Relaxed structures from a DFT study of interstitial Na at the Cd core of the Frank partial of interstitial type in CdTe (F-43m)

They can include metastable forms and reference structures, such as a clean host or a free molecule. Learned potentials proposed many of the starting structures, and made any amorphous part.

The defect in the dipole's cell (Cd312NaTe312, charge -1), relaxed in r2SCAN:
625
Lattice="24.1519 -24.6526 0.0031 23.9229 24.6526 -0.1369 0 0 18.5481" pbc="T T T"
Cd 38.899 -4.774 -0.076
Te 33.53 3.323 -0.072
Cd 28.034 4.232 -0.052
Te 19.867 7.142 -0.052
Te 28.036 7.093 -0.08
Cd 22.592 8.014 -0.068
Cd 30.702 8.124 -0.107
Te 22.675 10.869 -0.085
Cd 25.369 11.792 -0.103
Cd 17.417 12.2 -0.067
Te 17.389 15.032 -0.092
Te 27.935 -15.614 -0.035
Cd 30.627 -14.76 -0.029
Te 14.685 -12.539 0.001
Te 30.635 -11.946 -0.03
Cd 33.408 -11.345 -0.028
Cd 25.304 -10.85 -0.038
Te 33.364 -8.498 -0.031
Te 17.358 -8.42 -0.014
Cd 12.051 -8.165 0.014
Te 25.337 -8.013 -0.035
Cd 36.144 -7.95 -0.026
Cd 19.933 -7.166 -0.025
Cd 28.044 -7.108 -0.035
Te 12.223 -5.34 0.044
Cd 6.772 -5.106 0.006
Te 36.081 -5.082 -0.01
Te 19.961 -4.307 -0.021
Te 28.101 -4.26 -0.028
Cd 30.849 -3.436 -0.026
Cd 22.638 -3.308 -0.024
Te 6.724 -2.286 -0.008
Te 22.607 -0.451 -0.026
Te 30.877 -0.546 0.005
Cd 17.058 0.315 -0.03
Cd 33.614 0.331 -0.033
Cd 25.327 0.459 -0.011
Te 17.02 3.324 0.025
Te 25.308 3.315 -0.043
Cd 19.748 4.256 -0.027
Te 11.864 8.559 0.028
Cd 14.706 8.773 -0.021
Te 14.644 11.639 -0.034
Cd 36.864 0.117 0.319
Cd 11.831 5.802 0.293
Cd 40.488 -1.321 2.015
Te 8.113 1.553 2.003
Te 43.1 -2.328 2.127
Cd 13.681 -1.043 2.092
Te 40.532 1.48 2.11
Cd 45.549 2.398 2.138
Cd 34.546 8.684 2.14
Cd 24.119 23.222 2.146
Te 40.249 -5.799 2.201
Cd 42.997 -5.141 2.182
Te 16.005 -4.69 2.233
Cd 8.076 -1.245 2.218
Cd 5.418 2.399 2.171
Te 12.862 4.11 2.234
Cd 32.13 4.3 2.243
Te 37.416 4.596 2.196
Cd 40.027 5.772 2.171
Te 32.092 7.205 2.208
Cd 26.663 8.017 2.24
Te 26.726 10.871 2.217
Te 34.684 11.532 2.169
Cd 21.373 11.872 2.234
Cd 29.386 11.903 2.199
Te 21.408 14.712 2.21
Te 29.452 14.758 2.186
Cd 24.101 15.6 2.197
Cd 16.084 16.032 2.228
Cd 32.039 15.963 2.185
Te 24.108 18.435 2.174
Cd 26.759 19.418 2.173
Te 24.253 -23.257 2.26
Te 21.382 -19.448 2.272
Cd 24.012 -18.427 2.273
Te 16.027 -16.071 2.296
Te 31.932 -15.746 2.281
Te 23.958 -15.605 2.28
Cd 18.62 -14.897 2.29
Cd 26.618 -14.644 2.278
Te 34.693 -12.348 2.319
Te 18.66 -12.07 2.294
Cd 13.283 -11.755 2.318
Te 26.619 -11.819 2.286
Cd 29.323 -10.959 2.288
Cd 21.274 -10.925 2.285
Te 37.434 -9.053 2.291
Te 21.313 -8.081 2.288
Te 29.33 -8.131 2.291
Cd 15.943 -7.546 2.272
Cd 32.083 -7.43 2.289
Cd 23.986 -7.079 2.288
Te 8.227 -5.86 2.302
Te 32.078 -4.574 2.3
Te 24.03 -4.231 2.287
Cd 18.559 -3.398 2.298
Cd 26.742 -3.315 2.295
Te 2.838 -2.398 2.309
Te 18.499 -0.513 2.299
Te 26.752 -0.46 2.295
Cd 29.485 0.435 2.316
Cd 21.202 0.472 2.288
Te 21.165 3.335 2.29
Te 29.44 3.303 2.269
Cd 23.906 4.226 2.28
Cd 15.653 4.588 2.267
Te 5.064 5.207 2.259
Cd 7.71 6.101 2.269
Te 23.958 7.082 2.254
Te 15.846 7.505 2.284
Cd 18.597 8.226 2.267
Te 18.644 11.087 2.255
Cd 13.351 12.74 2.282
Te 13.425 -8.918 2.351
Cd 10.805 -4.604 2.361
Cd 34.875 -4.011 2.358
Te 34.636 -1.102 2.441
Cd 37.597 1.745 2.432
Cd 10.548 9.483 2.377
Te 10.884 -1.768 2.463
Cd 36.777 -0.376 4.219
Te 39.063 -2.046 4.361
Cd 11.793 5.479 4.446
Cd 25.551 -22.236 4.532
Cd 38.909 -4.846 4.512
Cd 44.383 -1.431 4.461
Te 4.043 1.442 4.467
Te 44.38 1.38 4.469
Cd 41.744 2.264 4.522
Cd 9.002 2.362 4.534
Cd 35.847 5.144 4.549
Te 41.426 5.063 4.49
Te 35.945 7.974 4.482
Cd 30.713 8.127 4.529
Cd 38.493 9.283 4.473
Te 30.757 11 4.517
Cd 25.372 11.801 4.536
Cd 33.296 12.32 4.497
Te 25.427 14.647 4.515
Cd 28.087 15.647 4.504
Cd 20.113 15.709 4.528
Te 20.129 18.533 4.503
Te 28.109 18.489 4.482
Cd 22.815 19.407 4.496
Te 22.863 22.239 4.467
Te 25.311 -19.415 4.58
Cd 20.102 -18.511 4.612
Cd 27.949 -18.439 4.579
Te 20.016 -15.706 4.61
Te 27.929 -15.621 4.59
Cd 30.616 -14.762 4.581
Cd 22.647 -14.648 4.605
Te 14.698 -12.534 4.623
Te 30.631 -11.947 4.607
Te 22.636 -11.821 4.609
Cd 33.395 -11.312 4.638
Cd 17.251 -11.236 4.603
Cd 25.308 -10.846 4.609
Te 9.503 -9.489 4.641
Te 33.365 -8.475 4.621
Te 17.341 -8.391 4.59
Te 25.339 -8.009 4.612
Cd 36.156 -7.976 4.628
Cd 19.932 -7.178 4.606
Cd 28.046 -7.107 4.618
Cd 6.799 -5.071 4.597
Te 19.972 -4.318 4.596
Te 28.1 -4.26 4.621
Cd 14.692 -3.948 4.627
Cd 30.852 -3.448 4.627
Cd 22.646 -3.306 4.601
Te 6.841 -2.241 4.56
Cd 4.157 -1.377 4.595
Te 22.627 -0.45 4.596
Cd 17.108 0.416 4.626
Cd 25.351 0.459 4.611
Te 25.316 3.314 4.598
Te 33.566 3.347 4.551
Te 16.972 3.367 4.587
Cd 28.041 4.229 4.591
Cd 19.729 4.257 4.598
Te 8.983 5.166 4.592
Te 19.865 7.143 4.588
Te 28.045 7.092 4.555
Cd 22.591 8.015 4.574
Te 11.849 8.321 4.629
Cd 14.659 8.74 4.586
Te 22.68 10.871 4.551
Te 14.607 11.603 4.6
Cd 17.381 12.175 4.571
Te 17.369 15.011 4.555
Cd 12.027 -8.127 4.672
Te 12.138 -5.293 4.748
Te 36.102 -5.107 4.683
Te 14.592 -1.091 4.681
Te 30.803 -0.554 4.674
Cd 33.491 0.38 4.724
Te 11.742 1.764 4.945
Cd 11.575 -1.095 5.088
Cd 37.803 1.95 5.392
Cd 40.437 -1.389 6.736
Te 40.286 1.399 6.746
Cd 39.891 5.752 6.75
Cd 42.973 -5.15 6.823
Te 43.072 -2.337 6.773
Te 7.698 1.399 6.795
Cd 45.642 2.395 6.765
Te 37.391 4.394 6.783
Te 32.094 7.203 6.847
Cd 34.544 8.694 6.825
Te 34.684 11.535 6.823
Cd 29.387 11.902 6.836
Te 21.412 14.707 6.845
Te 29.444 14.757 6.826
Cd 24.103 15.603 6.833
Cd 32.025 15.971 6.815
Te 24.127 18.439 6.81
Cd 26.782 19.422 6.799
Cd 24.161 23.238 6.761
Te 24.346 -23.241 6.881
Te 21.432 -19.448 6.913
Te 29.213 -19.4 6.91
Cd 24.048 -18.413 6.904
Te 15.997 -16.082 6.927
Te 31.914 -15.712 6.911
Te 23.987 -15.591 6.917
Cd 18.591 -14.904 6.92
Cd 26.648 -14.627 6.916
Te 34.7 -12.399 6.93
Te 18.641 -12.069 6.923
Cd 13.295 -11.78 6.946
Te 26.651 -11.799 6.923
Cd 21.256 -10.928 6.927
Cd 29.353 -10.916 6.926
Te 37.435 -9.074 6.941
Te 21.301 -8.082 6.928
Te 29.394 -8.079 6.929
Cd 15.973 -7.609 6.939
Cd 32.149 -7.312 6.938
Cd 23.972 -7.077 6.926
Te 8.165 -5.851 6.946
Te 40.22 -5.782 6.857
Te 16.094 -4.759 6.928
Te 32.212 -4.443 6.941
Te 24.014 -4.229 6.928
Cd 18.609 -3.382 6.916
Cd 26.726 -3.315 6.937
Te 2.88 -2.392 6.9
Cd 8.084 -1.415 6.948
Te 35.165 -0.764 6.925
Te 18.548 -0.505 6.919
Te 26.728 -0.461 6.948
Cd 21.239 0.479 6.915
Cd 5.095 2.445 6.87
Te 21.158 3.342 6.917
Te 29.45 3.304 6.91
Cd 23.899 4.228 6.912
Cd 32.148 4.296 6.868
Cd 7.723 6.151 6.899
Te 23.964 7.083 6.891
Te 15.82 7.497 6.921
Cd 26.669 8.018 6.872
Cd 18.591 8.222 6.905
Cd 10.548 9.413 6.92
Te 26.726 10.872 6.854
Te 18.638 11.08 6.888
Cd 21.371 11.866 6.868
Cd 13.35 12.723 6.927
Cd 16.08 16.049 6.874
Te 13.441 -8.945 6.965
Cd 34.999 -3.708 6.975
Cd 29.452 0.433 6.999
Cd 15.919 4.548 6.978
Cd 10.696 -4.528 7.078
Te 12.989 4.726 7.101
Te 10.755 -1.76 7.598
Te 12.034 2.137 7.657
Te 14.542 -0.917 8.818
Cd 9.247 2.522 8.798
Te 44.304 1.401 9.025
Cd 41.653 2.339 9.032
Te 38.98 -1.991 9.058
Cd 44.404 -1.411 9.072
Cd 35.894 4.979 9.148
Te 41.396 5.119 9.056
Te 35.986 7.862 9.096
Cd 38.485 9.269 9.116
Cd 33.284 12.341 9.136
Cd 28.075 15.637 9.145
Te 20.141 18.538 9.131
Te 28.078 18.476 9.133
Cd 22.822 19.428 9.119
Te 22.885 22.259 9.079
Cd 25.495 -22.224 9.247
Te 25.309 -19.404 9.231
Cd 20.098 -18.508 9.216
Cd 27.945 -18.427 9.234
Te 20.014 -15.7 9.232
Te 27.938 -15.611 9.239
Cd 30.629 -14.756 9.246
Cd 22.647 -14.65 9.231
Te 30.637 -11.943 9.244
Te 22.641 -11.821 9.239
Cd 33.41 -11.34 9.247
Cd 25.311 -10.841 9.237
Te 33.368 -8.492 9.245
Te 25.345 -8.004 9.24
Cd 19.935 -7.164 9.248
Cd 28.052 -7.098 9.24
Cd 38.91 -4.793 9.191
Te 28.117 -4.25 9.246
Cd 14.667 -3.76 9.154
Te 22.613 -0.448 9.249
Cd 17.058 0.315 9.244
Te 3.969 1.427 9.227
Te 25.312 3.316 9.231
Te 33.549 3.346 9.203
Cd 28.039 4.233 9.223
Cd 19.748 4.257 9.248
Te 9.062 5.261 9.209
Te 19.867 7.143 9.222
Te 28.041 7.094 9.193
Cd 22.591 8.016 9.207
Cd 30.71 8.121 9.166
Te 22.674 10.871 9.19
Te 30.757 10.998 9.153
Te 14.643 11.64 9.244
Cd 25.368 11.795 9.173
Cd 17.416 12.197 9.21
Te 25.416 14.641 9.155
Te 17.389 15.029 9.188
Cd 20.133 15.718 9.165
Te 14.689 -12.541 9.27
Cd 17.251 -11.264 9.252
Te 9.502 -9.476 9.268
Te 17.359 -8.419 9.259
Cd 12.053 -8.168 9.288
Cd 36.15 -7.947 9.252
Te 12.224 -5.342 9.318
Cd 6.77 -5.105 9.281
Te 36.091 -5.077 9.272
Te 19.963 -4.305 9.253
Cd 30.865 -3.419 9.252
Cd 22.64 -3.305 9.25
Te 6.719 -2.285 9.268
Cd 4.058 -1.393 9.259
Te 30.936 -0.531 9.265
Cd 36.935 0.097 9.299
Cd 33.69 0.393 9.3
Cd 25.335 0.46 9.268
Te 17.019 3.325 9.299
Te 11.863 8.56 9.302
Cd 14.706 8.774 9.255
Cd 11.831 5.803 9.567
Cd 37.748 1.884 11.17
Cd 40.521 -1.35 11.318
Te 8.114 1.553 11.275
Te 43.133 -2.342 11.398
Cd 13.68 -1.043 11.366
Te 40.562 1.445 11.434
Cd 5.42 2.4 11.439
Cd 45.497 2.387 11.367
Cd 40.032 5.795 11.412
Cd 34.566 8.675 11.398
Te 34.69 11.525 11.44
Te 24.102 18.442 11.448
Cd 26.755 19.421 11.449
Cd 24.11 23.227 11.428
Te 24.215 -23.253 11.524
Te 21.394 -19.449 11.541
Cd 24.019 -18.424 11.545
Cd 15.944 -7.546 11.545
Te 40.249 -5.794 11.485
Cd 43 -5.15 11.459
Te 16.006 -4.689 11.506
Cd 8.076 -1.245 11.491
Te 29.445 3.299 11.54
Te 12.862 4.111 11.508
Cd 32.133 4.301 11.519
Cd 15.653 4.588 11.542
Te 37.436 4.636 11.49
Te 5.066 5.208 11.533
Cd 7.712 6.104 11.543
Te 23.96 7.083 11.528
Te 32.101 7.207 11.481
Cd 26.665 8.017 11.513
Cd 18.597 8.227 11.542
Te 26.727 10.871 11.49
Te 18.644 11.088 11.532
Cd 21.373 11.872 11.511
Cd 29.388 11.902 11.471
Te 21.408 14.713 11.491
Te 29.453 14.757 11.459
Cd 24.099 15.607 11.472
Cd 16.083 16.037 11.507
Cd 32.04 15.962 11.458
Te 16.027 -16.047 11.57
Te 31.933 -15.744 11.555
Te 23.964 -15.601 11.553
Cd 18.623 -14.886 11.557
Cd 26.622 -14.638 11.552
Te 34.694 -12.344 11.594
Te 18.663 -12.059 11.569
Cd 13.288 -11.759 11.586
Te 26.626 -11.813 11.56
Cd 29.329 -10.951 11.562
Cd 21.276 -10.917 11.559
Te 37.432 -9.044 11.574
Te 13.427 -8.921 11.624
Te 21.317 -8.074 11.562
Te 29.338 -8.122 11.565
Cd 32.09 -7.411 11.563
Cd 23.99 -7.074 11.562
Te 8.227 -5.86 11.575
Cd 10.806 -4.606 11.634
Te 32.095 -4.554 11.577
Te 24.036 -4.226 11.561
Cd 34.895 -3.987 11.645
Cd 18.56 -3.397 11.571
Cd 26.748 -3.309 11.567
Te 2.829 -2.395 11.586
Te 18.5 -0.513 11.572
Te 26.775 -0.455 11.566
Cd 29.522 0.427 11.577
Cd 21.203 0.473 11.561
Te 21.166 3.336 11.564
Cd 23.907 4.227 11.552
Te 15.846 7.505 11.558
Cd 13.351 12.748 11.559
Te 10.883 -1.769 11.736
Te 34.626 -1.075 11.72
Cd 10.549 9.487 11.652
Cd 36.913 -0.167 13.118
Te 39.027 -2.023 13.624
Te 4.04 1.443 13.731
Te 44.376 1.384 13.741
Cd 35.77 5.136 13.738
Te 41.429 5.098 13.749
Cd 11.794 5.48 13.72
Cd 38.487 9.283 13.743
Te 22.848 22.245 13.75
Cd 25.548 -22.235 13.777
Cd 38.894 -4.824 13.784
Te 6.84 -2.241 13.833
Cd 44.363 -1.43 13.752
Cd 41.756 2.314 13.808
Cd 9.003 2.363 13.806
Te 33.546 3.327 13.834
Te 28.048 7.09 13.827
Cd 22.592 8.014 13.848
Te 35.939 7.968 13.762
Cd 30.715 8.127 13.797
Te 22.681 10.871 13.827
Te 30.759 11 13.79
Cd 25.373 11.8 13.808
Cd 17.381 12.18 13.847
Cd 33.299 12.316 13.765
Te 25.428 14.647 13.786
Te 17.368 15.017 13.835
Cd 28.087 15.647 13.776
Cd 20.112 15.713 13.808
Te 20.125 18.537 13.789
Te 28.11 18.488 13.753
Cd 22.812 19.413 13.773
Te 25.311 -19.413 13.855
Cd 20.117 -18.5 13.871
Cd 27.95 -18.437 13.853
Te 20.021 -15.696 13.879
Te 27.93 -15.62 13.865
Cd 30.617 -14.759 13.856
Cd 22.653 -14.642 13.875
Te 14.694 -12.532 13.9
Te 30.634 -11.943 13.881
Te 22.639 -11.816 13.883
Cd 33.397 -11.306 13.912
Cd 17.248 -11.235 13.875
Cd 25.312 -10.842 13.883
Te 9.505 -9.492 13.914
Te 33.365 -8.468 13.895
Te 17.34 -8.39 13.865
Cd 12.029 -8.13 13.944
Te 25.343 -8.006 13.885
Cd 36.153 -7.949 13.908
Cd 19.932 -7.176 13.879
Cd 28.05 -7.103 13.891
Cd 6.8 -5.071 13.869
Te 19.973 -4.317 13.87
Te 28.105 -4.257 13.894
Cd 14.693 -3.949 13.9
Cd 30.854 -3.43 13.904
Cd 22.647 -3.305 13.873
Cd 4.157 -1.377 13.867
Te 22.63 -0.449 13.867
Cd 17.108 0.416 13.899
Cd 25.357 0.458 13.875
Te 25.317 3.313 13.869
Te 16.972 3.366 13.86
Cd 28.043 4.226 13.86
Cd 19.729 4.257 13.871
Te 8.984 5.167 13.866
Te 19.866 7.142 13.862
Te 11.849 8.322 13.903
Cd 14.659 8.742 13.86
Te 14.607 11.605 13.874
Te 12.139 -5.295 14.021
Te 36.087 -5.079 13.986
Te 14.592 -1.092 13.954
Te 30.83 -0.542 13.951
Cd 33.558 0.323 14.08
Te 11.743 1.765 14.218
Cd 11.575 -1.095 14.36
Cd 37.755 2.012 14.532
Te 43.008 -2.311 16.05
Cd 40.354 -1.364 16.019
Te 40.292 1.436 16.036
Cd 45.688 2.406 15.994
Te 37.36 4.465 16.023
Cd 39.906 5.79 16.003
Cd 24.164 23.235 16.034
Te 24.381 -23.243 16.145
Te 40.206 -5.763 16.132
Cd 42.958 -5.129 16.096
Te 7.697 1.399 16.065
Cd 5.092 2.444 16.135
Cd 32.138 4.296 16.144
Te 32.086 7.202 16.123
Cd 26.669 8.016 16.142
Cd 34.528 8.697 16.094
Te 26.727 10.87 16.126
Te 34.681 11.537 16.099
Cd 21.371 11.867 16.143
Cd 29.387 11.902 16.108
Te 21.412 14.708 16.121
Te 29.445 14.756 16.098
Cd 24.106 15.599 16.104
Cd 32.026 15.97 16.086
Cd 16.075 16.066 16.148
Te 24.131 18.435 16.078
Cd 26.786 19.42 16.072
Te 21.425 -19.449 16.184
Te 29.212 -19.401 16.184
Cd 24.046 -18.414 16.178
Te 15.996 -16.058 16.208
Te 31.914 -15.712 16.185
Te 23.985 -15.593 16.19
Cd 18.599 -14.896 16.188
Cd 26.648 -14.628 16.19
Te 34.7 -12.399 16.203
Te 18.64 -12.064 16.198
Cd 13.292 -11.779 16.222
Te 26.65 -11.8 16.197
Cd 21.257 -10.927 16.2
Cd 29.352 -10.915 16.2
Te 37.433 -9.07 16.212
Te 13.44 -8.944 16.241
Te 21.3 -8.082 16.202
Te 29.395 -8.079 16.203
Cd 15.973 -7.608 16.214
Cd 32.149 -7.307 16.212
Cd 23.971 -7.079 16.199
Te 8.166 -5.852 16.217
Te 16.093 -4.759 16.202
Te 32.209 -4.439 16.216
Te 24.011 -4.231 16.201
Cd 18.609 -3.383 16.189
Cd 26.723 -3.318 16.206
Te 2.883 -2.394 16.174
Cd 8.086 -1.414 16.219
Te 18.548 -0.506 16.192
Te 26.72 -0.464 16.219
Cd 21.239 0.478 16.185
Te 21.158 3.341 16.191
Te 29.441 3.3 16.184
Cd 23.899 4.226 16.183
Cd 7.723 6.151 16.173
Te 23.964 7.081 16.164
Te 15.82 7.496 16.194
Cd 18.591 8.222 16.178
Cd 10.549 9.414 16.193
Te 18.639 11.08 16.161
Cd 13.35 12.727 16.2
Cd 34.982 -3.638 16.279
Te 35.164 -0.717 16.3
Cd 29.444 0.428 16.255
Cd 15.919 4.547 16.251
Cd 10.697 -4.527 16.351
Te 12.989 4.725 16.375
Te 10.757 -1.76 16.87
Te 12.031 2.136 16.931
Te 14.542 -0.917 18.093
Cd 9.243 2.521 18.071
Te 38.905 -1.967 18.346
Cd 44.397 -1.47 18.341
Te 44.461 1.356 18.307
Cd 41.869 2.263 18.286
Na 38.716 2.897 18.317
Te 41.377 5.061 18.329
Cd 14.667 -3.76 18.428
Cd 35.808 5.034 18.423
Te 35.971 7.886 18.38
Cd 38.487 9.275 18.402
Te 30.754 10.999 18.428
Cd 33.279 12.344 18.41
Te 25.418 14.638 18.427
Cd 28.077 15.635 18.417
Cd 20.131 15.729 18.437
Te 28.081 18.473 18.406
Te 20.138 18.552 18.399
Cd 22.83 19.412 18.391
Te 22.891 22.243 18.351
Cd 25.509 -22.221 18.52
Te 25.304 -19.403 18.506
Cd 20.092 -18.52 18.49
Cd 27.942 -18.429 18.508
Te 20.002 -15.715 18.506
Cd 22.639 -14.663 18.504
Te 22.634 -11.832 18.512
Cd 17.25 -11.265 18.529
Te 9.5 -9.473 18.542
Cd 4.064 -1.394 18.53
Te 3.98 1.426 18.499
Te 9.061 5.261 18.482
